Calculated properties

Compound & Symmetry & Case & Functional & Remark & Formation energy [eV] \\
\hline
KLaSiSe$_{4}$ & #4 & neutral K vacancy defect ($\mathrm{Vac_{K}}$), relative to the pure elements, supercell of 28 atoms & SevenNet-l3i5 (machine-learned potential) & - & 2.59 \\
Nb$_{2}$GaC (niobium gallium carbide) & #160 & neutral Ga vacancy defect ($\mathrm{Vac_{Ga}}$), relative to the pure elements, supercell of 28 atoms & DFT (r2SCAN) & - & 2.80 \\
CuSnBi & F-43m & neutral Cu vacancy, 24-atom cell, from the pure elements & vdW-DF2 & doubtful & -0.21 \\
In6NPAs4 & Pm & neutral As interstitial, 24-atom cell, from the pure elements & DFT (LDA) & doubtful: it includes the strain energy of another functional's geometry & 0.84 \\
ordered Ga$_{0.875}$Al$_{0.125}$As$_{0.125}$Sb$_{0.875}$ & #160 & neutral Sb on the Ga site ($\mathrm{Sb_{Ga}}$) (site 6 of 7), relative to the pure elements, supercell of 48 atoms & DFT-PBEsol & - & 1.87 \\
Ta2MoCo9 & P-3m1 & neutral Ta vacancy, 36-atom cell, from the pure elements & DFT (r2SCAN) & - & 4.29 \\
MgCdZnO$_{3}$ (magnesium cadmium zinc oxide) & #186 & neutral Zn on the Cd site ($\mathrm{Zn_{Cd}}$), relative to the pure elements, supercell of 48 atoms & hybrid DFT (HSE06) & doubtful: it includes the strain energy of another functional's geometry & -1.36 \\
Ge2Si5 & I-4m2 & neutral Ge interstitial, 70-atom cell, Ge-rich & PET-OMat-S (machine-learned potential) & - & 3.47 \\
intermetallic CaAgBi & #36 & neutral Ag vacancy defect ($\mathrm{Vac_{Ag}}$), relative to the pure elements, supercell of 24 atoms & r2SCAN+SOC & doubtful: it includes the strain energy of another functional's geometry & -0.18 \\
SrPd$_{2}$S$_{4}$ (strontium palladium sulfide) & #11 & neutral S on the Pd site ($\mathrm{S_{Pd}}$) (site 1 of 2), relative to the pure elements, supercell of 28 atoms & DFT-PBEsol & - & 1.77 \\
intermetallic ScPtAl & #62 & neutral Sc on the Pt site ($\mathrm{Sc_{Pt}}$), relative to the pure elements, supercell of 24 atoms & PET-OMAD-S (machine-learned potential) & - & 3.96 \\
Li$_{2}$SO$_{4}$ & #63 & neutral S vacancy defect ($\mathrm{Vac_{S}}$), relative to the pure elements, supercell of 42 atoms & r2SCAN+rVV10 & doubtful: it includes the strain energy of another functional's geometry & 9.54 \\
La2Zn5Sn & P21/m & neutral Zn-on-Sn antisite, 32-atom cell, from the pure elements & vdW-DF2 & doubtful: it includes the strain energy of another functional's geometry & 0.16 \\
intermetallic HfIr$_{2}$In & #139 & neutral Hf vacancy defect ($\mathrm{Vac_{Hf}}$), relative to the pure elements, supercell of 32 atoms & DFT-PBEsol & - & 4.78 \\
SrAuSi (strontium gold silicide) & #194 & neutral Si vacancy defect ($\mathrm{Vac_{Si}}$), relative to the pure elements, supercell of 24 atoms & hybrid DFT (HSE06) & doubtful: it includes the strain energy of another functional's geometry & 0.83 \\
Mn$_{4}$FeGe$_{3}$ (manganese iron germanide) & #162 & neutral Fe vacancy defect ($\mathrm{Vac_{Fe}}$), relative to the pure elements, supercell of 32 atoms & DFT (r2SCAN) & - & 0.60 \\
intermetallic RhPtAl$_{2}$ & #65 & neutral Rh on the Al site ($\mathrm{Rh_{Al}}$), relative to the pure elements, supercell of 32 atoms & PET-MAD-S 1.6 (machine-learned potential) & - & 1.48 \\
Ti$_{5}$Hf$_{2}$C$_{2}$N$_{5}$ & #2 & neutral N vacancy defect ($\mathrm{Vac_{N}}$) (next to 6 Ti), relative to the pure elements, supercell of 28 atoms & hybrid DFT (HSE06) & doubtful: it includes the strain energy of another functional's geometry & 2.89 \\
HfVPd₃Te₁₀ & P1, no. 1 & neutral Te vacancy defect (site 9 of 10), supercell size: 30 atoms, reference: pure elements & DFT-PBEsol & - & 1.47 \\
TiSn$_{3}$S$_{4}$Se$_{4}$ & #6 & neutral S vacancy defect ($\mathrm{Vac_{S}}$) (site 1 of 4), relative to the pure elements, supercell of 24 atoms & DFT (LDA) & doubtful: it includes the strain energy of another functional's geometry & 1.66 \\
W3MoGe2Si6 & C2/m & neutral Si vacancy (next to 3 Ge, 2 Si and 5 W), 36-atom cell, from the pure elements & DFT (r2SCAN) & - & 2.17 \\
intermetallic NbMo$_{15}$ & #221 & neutral Mo vacancy defect ($\mathrm{Vac_{Mo}}$) (site 3 of 4), 32-atom supercell, Mo-rich conditions & optPBE-vdW & doubtful: it includes the strain energy of another functional's geometry & 2.95 \\
ordered Si$_{0.5}$Ge$_{2.5}$N$_{4}$ & #6 & neutral Ge vacancy defect ($\mathrm{Vac_{Ge}}$) (site 3 of 5), relative to the pure elements, supercell of 28 atoms & DFT (LDA) & doubtful: it includes the strain energy of another functional's geometry & 10.25 \\
ordered Ba$_{0.5}$Sr$_{0.5}$Te & #166 & neutral interstitial Ba ($\mathrm{Ba_{i}}$), relative to the pure elements, supercell of 28 atoms & DFT (r2SCAN) & doubtful & 2.65 \\